{"formula": "regular Zn-O bond near the a-Al2O3/a-InGaZn4O7 interface", "case": "0.1 Å into the amorphous InGaZn4O7 from interface 2, total charge 0, reaction: Zn-O + H2O → Zn-OH + H-O", "xc": "r2SCAN meta-GGA", "remark": "one path at one site in one model; the bonds that change differ from those named; an end point may not be fully relaxed; more than one step, with one saddle converged; the path dips below its end; not checked against measurements", "energy of the transition state relative to the final state [eV]": 0.80}
{"formula": "amorphous Si3N4 surface with 4.3 NH2 nm⁻² and 4.3 NH nm⁻²", "case": "reaction C3H8Cl2NSi* + H* → C3H9Cl2NSi at a full inhibitor layer of trichloro(propyl)silane (bound by Si(nPr)Cl3 + H* → SiC3H7Cl2* + HCl; 2.6 per nm²), 1.16 nm² supercell", "xc": "transition-state theory on optB88-vdW//r2SCAN+rVV10", "remark": "r2SCAN+rVV10 missed its lab check on layers' densities and losses; its edge-sharing tetrahedra may be unusually reactive; one patch of a glass that a learned potential made; other bonds change too; the loss may only thin the layer; the slab has a lower form", "log10 of the net rate per site in s⁻¹ at 150 °C, ignoring competing reactions": -18.3, "log10 of the net rate per site in s⁻¹ at 250 °C, ignoring competing reactions": -12.2, "log10 of the net rate per site in s⁻¹ at 350 °C, ignoring competing reactions": -8.0, "log10 of the net rate per site in s⁻¹ at 450 °C, ignoring competing reactions": -5.1}
{"formula": "isolated neutral Cd–Bi atom pair", "case": "energetically lowest electronic state obtained", "xc": "scalar-relativistic r2SCAN", "energy of the highest occupied orbital at an internuclear distance of 1.5 Å [eV]": -5.29, "energy of the highest occupied orbital at an internuclear distance of 1.6 Å [eV]": -5.10, "energy of the highest occupied orbital at an internuclear distance of 1.8 Å [eV]": -4.82, "energy of the highest occupied orbital at an internuclear distance of 2 Å [eV]": -4.59, "energy of the highest occupied orbital at an internuclear distance of 2.2 Å [eV]": -4.39, "energy of the highest occupied orbital at an internuclear distance of 2.4 Å [eV]": -4.22}
{"formula": "amorphous SiO2 surface with an OH density of 4.1 nm⁻²", "case": "reaction O-H* + MoO2Cl2 → O-MoO2Cl* + HCl at a full inhibitor layer of butylphosphonic acid (bound by BuPO3H2 + OH* → PC4H10O3* + H2O; 3.4 per nm²), 1.45 nm² supercell", "xc": "ωB97M-V//r2SCAN+rVV10", "remark": "not checked against measurements; one patch of a glass that a learned potential made; the separated products may be too high; the slab has a lower form", "reaction energy to the fully separated products, referenced to the separated reactants [eV]": 0.79}
{"formula": "low-density amorphous InGaZnO4 (4.75 g/cm³)", "case": "In atom (bonded to 5 O; 3.83 Å from the defect) at an O vacancy holding two H (charge +2; as one H on metal and a hydroxyl; the missing O was bonded to 1 In and 3 Zn; nearest metals Zn at 1.9 Å, In at 1.9 Å, Zn at 2.0 Å, Zn at 3.1 Å and Zn at 3.2 Å)", "xc": "r2SCAN meta-GGA", "remark": "such values missed their lab check, which had only other elements; a learned potential made the glass", "¹¹⁵In quadrupole coupling C_Q (eQV_zz/h) [MHz]": -97, "EFG tensor asymmetry": 0.65}
{"formula": "dimolybdenum nitride (Mo2N)", "sg": "No. 141", "case": "unsupported 0.37-nm-thick nanosheet with (101) faces, made, 6 atomic layers, Mo termination on both faces, as-cut d_12 = 0.94 Å to the mixed Mo/N subsurface layer", "xc": "r2SCAN meta-GGA", "remark": "this method missed its lab check on elements' work functions; magnetic here, unlike the bulk, perhaps spuriously", "work function Φ [eV]": 3.74}
{"formula": "the reaction Rh(CH2CHCH2)(CO)2* + O* → Rh(CH2CHCH2)(CO)* + CO2* on Rh(211)", "xc": "r2SCAN+rVV10//rev-vdW-DF2", "remark": "the same calculation in rev-vdW-DF2 missed its lab check; the saddle is only one stage's, and another may be higher; DFT didn't follow the whole path; the slab's lower magnetic state isn't used", "E_act vs. separately adsorbed reactants [eV]": 1.56}
{"formula": "Ce-doped Pca21 ZrO2, 6.25% of cation sites, with (010)-layered dopants occupying adjacent cation planes in sequence", "case": "unclamped Zr30Ce2O64 supercell, homogeneous polarization inversion via centrosymmetric Pbcm, O shifting across the cation planes", "xc": "HSE06 on r2SCAN+rVV10 geometries", "calculated E_g (at the transition state) [eV]": 4.07}
{"formula": "a-HfO2 with F coverage of 6.7 nm⁻²", "case": "surface Hf atom (bonded to 5 O and F; 3.2 Å below the surface's top heavy atom; one of 2 alike)", "xc": "HSE06 ΔSCF on r2SCAN+rVV10 geometries", "remark": "its lab check passed, but had no case like this; one small patch, and a learned potential made the glass; the surface is metastable, as it has a lower form; less sure for a transition metal in a compound", "Hf 4f7/2 core-level shift with respect to the substrate line [eV]": 0.67}
{"formula": "NH adsorbed on bare W(110)", "case": "coverage 0.88 per nm², intact", "xc": "RPBE", "shortest N-W bond length between adsorbate and surface [angstrom]": 2.12}
{"formula": "monoclinic P21/c Hf0.5Zr0.5O2 with 3.12% cation-site Mg doping and 1.56% of O sites vacant for charge compensation", "case": "film constrained in plane to the (111) net of the polar phase, biaxially strained by +2%, own lowest-energy orientation, alloy modeled by one Zr16Hf15MgO63 SQS", "xc": "r2SCAN+rVV10", "theoretical density [g/cm³]": 7.993, "effective polar phonon frequency [cm-1]": 339}
{"formula": "gas-phase ligand-exchange intermediate (reactants MoCl5 + AlI3, products MoCl4I + AlClI2)", "case": "doublet, with both the old and the new bonds", "xc": "PBE0-D3(BJ)//ωB97X-D3(BJ)", "remark": "not checked against measurements", "enthalpy at 298 K with respect to the infinitely separated reactants [kJ/mol]": -102.1}
{"formula": "diamond (carbon)", "case": "Mo(i), defect conc. 1E20/cm³, charge 0", "xc": "HSE06 (partly with r2SCAN force constants) + T-matrix and Boltzmann transport", "remark": "the same calculation in r2SCAN missed its lab check; from a small supercell, whose images affect the defect strongly", "lattice thermal conductivity κ_L at 200 K [W/mK]": 700, "lattice thermal conductivity κ_L at 400 K [W/mK]": 396, "lattice thermal conductivity κ_L at 600 K [W/mK]": 360}
{"formula": "scandium trialuminide (Al3Sc)", "sg": "No. 221", "case": "Co(Sc)", "xc": "r2SCAN meta-GGA", "partial charge on cobalt from Bader analysis [e]": -2.54, "Co site moment, m(Co) [Bohr magnetons]": 0.0, "defect relaxation volume [Å³]": -6.6, "shortest cobalt-aluminum distance [angstrom]": 2.39}
{"formula": "clean TiN(100) surface", "case": "ordered monolayer of the alkyne C10H18 (R-C≡CH → RCC* + ½ H2, R = octyl), 4.48 molecules/nm², 2 per cell", "xc": "rev-vdW-DF2", "no. of gauche bonds in tails [per cell]": 0, "mean number of adsorbate–substrate bonds [per molecule]": 1, "mean bonding distance between carbon in the molecule and titanium in the surface [angstrom]": 2.07}
{"formula": "amorphous Ta2O5 with 4.7 OH per nm²", "case": "reaction O-H* + Ru(PhEt)(Et-chd) → O-Ru(Et-chd)(PhEt·H)* (Ru(PhEt)(Et-chd) = (1-ethyl-1,4-cyclohexadiene)(ethylbenzene)ruthenium), 1.27 nm² cell, gas at 10 Pa", "xc": "transition-state theory on r2SCAN+rVV10", "remark": "this method missed its lab check on sticking probabilities; a lower path may exist; one patch of a glass that a learned potential made; the path runs on past a lower product; the product can fall back, so it assumes a further step that takes 1 s; the slab has a lower form; with estimated vibrations", "log10 of the net rate per site in s⁻¹ at 150 °C, ignoring competing reactions": -7.9, "log10 of the net rate per site in s⁻¹ at 250 °C, ignoring competing reactions": -8.1, "log10 of the net rate per site in s⁻¹ at 350 °C, ignoring competing reactions": -9.3, "log10 of the net rate per site in s⁻¹ at 450 °C, ignoring competing reactions": -10.2}
{"formula": "an extra O atom in amorphous Ta36Si14N50", "case": "in one cell, at the most stable site, with nearby atoms Si 1.73, Ta 2.00, Ta 2.64 Å away, without zero-point energy", "xc": "r2SCAN meta-GGA", "remark": "not checked against measurements; a learned potential made the glass", "E_sol (most stable site, per atom, vs. triplet O2 gas) [eV]": -4.02}
{"formula": "gaseous SnHEt", "case": "name: ethylhydridotin", "xc": "ωB97X-D3(BJ)", "distance from central Sn to ligand H [angstrom]": 1.770, "distance from central Sn to ligand C [angstrom]": 2.177, "∠C–Sn–H [°]": 93}
{"formula": "180° domain wall on the (10-10) plane in wurtzite Al0.954B0.046N", "case": "zigzag inversion domain wall IDB*, one random distribution of the alloying elements, 216 sites in the model", "xc": "r2SCAN+rVV10", "l_av(Al), domain interior [angstrom]": 1.886, "l_av(B), domain interior [angstrom]": 1.664, "mean bond distance around Al atoms at the domain wall [angstrom]": 1.880, "mean bond distance around B atoms at the domain wall [angstrom]": 1.655}
{"formula": "rhombohedral (R3m) InGaZnO4 in which 6.25% of the Zn is replaced by Si ([Si] = 7.7×10²⁰ cm⁻³)", "case": "gallium and zinc occupying different crystal layers, neutral dopant superlattice, r2SCAN cell parameters of the undoped host, site symmetry m (C_s), SOC excluded", "xc": "TASK on r2SCAN geometries", "remark": "not checked against measurements", "change in VBM energy due to doping, with the host atom cores as reference [eV]": -0.056, "unfolded spectral weight of the valence band maximum [%]": 78, "silicon character of the valence band edge [%]": 0.0, "host-core-aligned shift of the conduction band minimum (CBM) with doping [eV]": -0.114, "unfolded spectral weight of the conduction band minimum [%]": 98, "proportion of the CBM wavefunction residing on Si [%]": 0.4}
{"formula": "gaseous CoCp(PH3)", "case": "name: (cyclopentadienyl)(phosphine)cobalt", "xc": "ωB97M-V without VV10//ωB97X-D3(BJ)", "remark": "not checked against measurements", "mean static electronic polarizability ⟨α⟩ [Å³]": 16.5}
{"formula": "(101) surface of anatase TiO2, initially clean, following adsorption of 2.6 HF nm⁻²", "case": "removal of one surface atom as H2O(g), 1.16 nm² surface cell", "xc": "RPBE//r2SCAN+rVV10", "remark": "not checked against measurements; an upper bound", "ΔE_removal at the most favorable site found, with any ligands drawn from the surface [eV]": 0.49}
{"formula": "a-GaZnO (Ga:Zn = 1:1)", "case": "Ga atom (bonded to 4 O at 1.82 to 1.93 Å), sample 1, generated by quenching, no defect introduced", "xc": "r2SCAN meta-GGA", "remark": "such values missed their lab check; a learned potential made the glass", "⁷¹Ga C_Q [MHz]": -23.0, "EFG tensor asymmetry": 0.80}
{"formula": "CsCl-type YTl", "sg": "Pm-3m", "measured": "a = 3.751 Å (CsCl type, 298 K)", "xc": "DFT (PBEsol)", "cell length a [angstrom]": 3.737}
{"formula": "clean Ru(0001) surface", "case": "reaction PhCOOH → C7H5O2* + H* (by O-H scission; PhCOOH = benzoic acid), 1.01 nm² supercell", "xc": "r2SCAN+rVV10", "Bader charge of the reacting H atom at the transition state [e]": 0.22}
{"formula": "gas-phase reaction ZrBr4 + NH3 → ZrBr3(NH2) + HBr", "xc": "ωB97M-V//PBE0-D3(BJ)", "remark": "not checked against measurements", "reaction enthalpy ΔH_r at T = 298 K [kJ/mol]": 73.0, "Δ_rG (298 K, 1 bar) [kJ/mol]": 62, "Δ_rG (500 K, 1 bar) [kJ/mol]": 54, "Δ_rG (700 K, 1 bar) [kJ/mol]": 44}
{"formula": "clean Si(100)-p(2×2) surface with asymmetric dimers", "case": "Si atom (bonded to 2 Cl, and to 2 Si of the surface) of intact adsorbed SiCl2, adsorbed at a surface density of 0.85 × 10¹⁴ per cm²", "xc": "HSE06 ΔSCF on r2SCAN+rVV10 geometries", "remark": "not checked against measurements; at best metastable, as a reacted form is lower", "Si 2p3/2 binding energy shift relative to Si bonded to 2 Cl in gas-phase SiCl2 [eV]": -3.26}
{"formula": "gas-phase ion-pair process e⁻ + WO(OH)2 → WO(OH)⁺ + OH⁻ + e⁻", "xc": "r2SCAN-D4//ωB97X-D3(BJ)", "remark": "not checked against measurements", "thermodynamic threshold energy at 0 K [eV]": 11.58}
{"formula": "gaseous Co(PF3)3", "case": "name: tris(trifluorophosphine)cobalt", "xc": "ωB97M-V//ωB97X-D3(BJ)", "remark": "not checked against measurements", "vertical IP [eV]": 8.18, "first adiabatic ionization energy [eV]": 7.11}
{"formula": "In-Ga-Zn oxide (amorphous, 2:2:1 metal atomic ratio)", "case": "O atom (bonded to 2 In, 1 Ga and 1 Zn; 3.61 Å from the defect) at interstitial H (charge -1; as a hydroxyl; nearest metals Zn at 2.3 Å, Zn at 2.4 Å, Ga at 2.7 Å, Zn at 2.7 Å and Ga at 2.7 Å)", "xc": "r2SCAN meta-GGA", "remark": "not checked against measurements; a learned potential made the glass; the structure isn't a minimum in HSE06; metals trap two of the electrons, and in HSE06 such forms are almost never as stable as charge +1; without the cell's charged background, about 0.2 eV higher per unit of positive charge; with the core hole its sign may differ", "initial-state oxygen 1s core-electron binding energy minus its mean value in the film without defects [eV]": 0.17, "defect-induced initial-state shift in the O 1s binding energy of the same atom [eV]": 0.28}
{"formula": "rock-salt TiN(001) / Al-terminated θ-CuAl2(110) junction", "case": "sequence from the lowest layer up, 12:5 near-coincidence of surface cells, strains within 2.2%, 16° rotation between one crystal's close-packed rows and the next's", "xc": "LAK + Landauer transport", "remark": "the same calculation in r2SCAN missed its lab check on sharp joins of pure metals; an idealized interface; may not be converged; a lower structure may exist", "specific resistance [fΩ m²]": 2.05, "average reflection probability for electrons incident from the lower TiN [%]": 71.1, "mean electron reflection probability, upper CuAl2 side [%]": 62.9, "G/A (Landauer) [×10¹⁵ S/m²]": 0.3275}
{"formula": "the reactant complex of the gas-phase addition MoO2Br2 + HCHO → Mo(HCOO)(OH)Br2", "case": "singlet", "xc": "PBE0-D3(BJ)//ωB97X-D3(BJ)", "remark": "not checked against measurements", "enthalpy at 298 K with respect to the infinitely separated reactants [kJ/mol]": -27.0}